Simulation summary

* Sb2Te3, recoiling Te atom, tetradymite structure, bonded to 3 Sb, 140-atom cell at 0 K, at r2SCAN+rVV10's lattice, kicked along [-1 0.34 0.66 -0.45], 100° from pointing at a bonded neighbour, on a line that passes 1.7 Å from the Te atom 3.5 Å ahead, one trajectory after a recoil of 17.2 eV: HSE06 on r2SCAN geometries (remark: not checked against measurements) potential energy over the perfect crystal's (at the trajectory's highest frame) 12.00 eV
* WSe2 (tungsten diselenide), primary knock-on tungsten atom, 2H polytype, coordination 6 to Se, 150-atom box at 0 K, r2SCAN+rVV10-relaxed lattice, recoil direction about 3° from [10-10], 65° away from a neighbour bond, impact parameter 1.5 Å relative to the W atom 2.9 Å ahead, single 29.7 eV recoil trajectory: r2SCAN molecular dynamics potential energy over the perfect crystal's (at 9.12 fs) 2.27 eV, potential energy over the perfect crystal's (at 13.35 fs) 4.19 eV, potential energy over the perfect crystal's (at 20.03 fs) 6.85 eV, potential energy over the perfect crystal's (at 29.56 fs) 9.76 eV, potential energy over the perfect crystal's (at 44.22 fs) 14.43 eV, potential energy over the perfect crystal's (at 65.75 fs) 14.89 eV
* SiO2 (silica), primary knock-on silicon atom, α-quartz structure, PKA coordinated by 4 O, 180-atom supercell, T = 0 K, recoil direction ~3° from [0001] and 42° from the direction to a bonded neighbor, impact parameter 0.9 Å to the O atom 4.3 Å ahead, single trajectory at a PKA energy of 46.9 eV: HSE06 on r2SCAN geometries (remark: not checked against measurements) potential energy over the perfect crystal's (at the trajectory's highest frame) 37.44 eV
* GaP [F-43m], recoiling Ga atom, bonded to 4 P, 144-atom cell at 0 K, kicked about 3° off [111], 3° from pointing at a bonded neighbour, on a line that passes 0.1 Å from the P atom 2.4 Å ahead, one trajectory after a recoil of 14.3 eV: HSE06 on r2SCAN geometries (remark: not checked against measurements) potential energy over the perfect crystal's (at the trajectory's highest frame) 12.49 eV
* WS2 (tungsten disulfide), primary knock-on tungsten atom, 2H polytype, coordinated by 6 S, 150-atom supercell, T = 0 K, r2SCAN+rVV10 lattice parameters, recoil direction about 3° from [-1010] and 38° from the direction to a bonded neighbor, impact parameter 1.5 Å with the S atom 1.9 Å ahead, single trajectory at a recoil energy of 32.6 eV: r2SCAN molecular dynamics (remark: may be off, as a trajectory didn't conserve energy well) potential energy over the perfect crystal's (at 97.92 fs) 25.83 eV, potential energy over the perfect crystal's (at 139.74 fs) 23.60 eV, potential energy over the perfect crystal's (at 208.82 fs) 23.91 eV, potential energy over the perfect crystal's (at 312.97 fs) 21.25 eV, potential energy over the perfect crystal's (at 472.44 fs) 19.68 eV, potential energy over the perfect crystal's (at 706.75 fs) 19.10 eV
* AlAs (aluminum arsenide) [F-43m], primary knock-on arsenic atom, E_PKA = 13.1 eV, single run, coordination 4 Al, 144-atom box, 0 K, recoil angle ≈3° to [100] and 52° to a PKA-to-neighbor bond vector, impact parameter b = 1.9 Å for Al 4.3 Å ahead: r2SCAN meta-GGA (remark: not checked against measurements) potential energy over the perfect crystal's (at the trajectory's highest frame) 11.36 eV
* GaSb [F-43m], recoiling Sb atom, bonded to 4 Ga, 144-atom cell at 0 K, kicked along [0.17 -1 0.01], 48° from pointing at a bonded neighbour, on a line that passes 1.8 Å from the Ga atom 4.8 Å ahead, one trajectory after a recoil of 15.7 eV: r2SCAN molecular dynamics potential energy over the perfect crystal's (at 862.52 fs) 6.34 eV, potential energy over the perfect crystal's (at 1289.81 fs) 5.03 eV
* Si2N2O (disilicon dinitride oxide), primary knock-on oxygen atom, sinoite lattice with c < b < a, 2-fold Si-coordinated site, cell size 200 atoms, temperature 0 K, [-0.39 1 -0.21] knock-on, 48° off the vector to a bonded neighbour, N atom 2.6 Å ahead with a lateral offset of 0.6 Å, one simulation with 22.6 eV transferred to the struck atom: PBEsol on r2SCAN geometries (remark: not checked against measurements) potential energy over the perfect crystal's (at the trajectory's highest frame) 16.83 eV
* HfO2 (hafnium oxide), primary knock-on hafnium atom, monoclinic P2_1/c baddeleyite structure with a < b < c and β = 99°, CN = 7 (O), 192-atom cell, 0 K, knock-on direction [-0.6 -0.44 1], 25° off aiming at a bonded neighbour, line of flight 0.9 Å from the O atom 2.0 Å in front, one MD trajectory after a 17.2 eV recoil: r2SCAN meta-GGA (remark: not checked against measurements; may be off, as a trajectory didn't conserve energy well) potential energy over the perfect crystal's (at the trajectory's highest frame) 11.82 eV
* InGaZnO4, recoiling O atom, layered, Ga/Zn-ordered structure, axes b < a < c, bonded to 1 Ga and 3 In, 182-atom cell at 0 K, kicked about 3° off [001], 56° from pointing at a bonded neighbour, on a line that passes 1.7 Å from the O atom 4.5 Å ahead, one trajectory after a recoil of 15.7 eV: RPBE on r2SCAN geometries (remark: not checked against measurements; may be off, as a trajectory didn't conserve energy well) potential energy over the perfect crystal's (at the trajectory's highest frame) 11.29 eV
* AlSb [F-43m], recoiling Al atom, bonded to 4 Sb, 144-atom cell at 0 K, kicked along [-1 -0.72 0.65], 11° from pointing at a bonded neighbour, on a line that passes 0.5 Å from the Sb atom 2.6 Å ahead, one trajectory after a recoil of 18.8 eV: r2SCAN molecular dynamics potential energy over the perfect crystal's (at 3.91 fs) 1.24 eV, potential energy over the perfect crystal's (at 4.91 fs) 2.15 eV, potential energy over the perfect crystal's (at 7.02 fs) 5.18 eV, potential energy over the perfect crystal's (at 10.88 fs) 13.01 eV, potential energy over the perfect crystal's (at 16.12 fs) 10.79 eV, potential energy over the perfect crystal's (at 24.43 fs) 2.40 eV
* BN (boron nitride) [F-43m], primary knock-on nitrogen atom, PKA coordinated by 4 B, 184-atom supercell, 0 K, recoil about 3° off [100] and 52° from the direction to a bonded neighbor, impact parameter 0.2 Å with the N atom 3.6 Å ahead, single trajectory, PKA energy 29.7 eV: RPBE on r2SCAN geometries (remark: not checked against measurements) potential energy over the perfect crystal's (at the trajectory's highest frame) 23.91 eV
* SiC [F-43m], recoiling C atom, bonded to 4 Si, 184-atom cell at 0 K, kicked along [-0.2 -1 -0.57], 29° from pointing at a bonded neighbour, on a line that passes 0.9 Å from the Si atom 1.6 Å ahead, one trajectory after a recoil of 35.7 eV: r2SCAN molecular dynamics potential energy over the perfect crystal's (at 270.68 fs) 17.60 eV